Calculated properties

## Sr2CuCrO3S (P4/nmm), (100) surface, 9.7 Å film
DFT (PBEsol) results
maximum local spin moment: 2.342 μB